First-principles data

Formula & Case & Method & Remark & Relative energy with respect to AbbA BaaB stacking [meV per unit cell] & Vertical distance between the nearest atomic planes of adjacent layers [angstrom] \\
\hline
bilayer of GaSe-type In2SSe (Se-In-In-S from the bottom) on GaSe-type In2SSe (S-In-In-Se from the bottom) with its upper layer shifted 5/6 of the cell's long diagonal from AbbA AccA stacking & sites lettered from the bottom, anions in capitals, AbbA BaaB is at 1/3 & r2SCAN+rVV10 & not checked against measurements & 50.86 & 3.565 \\
bilayer of GaSe-type GaInTe2 (Te-Ga-In-Te from the bottom) on GaSe-type GaInTe2 (Te-In-Ga-Te from the bottom) in AbbA AccA stacking & sites lettered from the bottom, anions in capitals & optB86b-vdW & not checked against measurements; sensitive to the choice of valence shells & 98.54 & 4.204 \\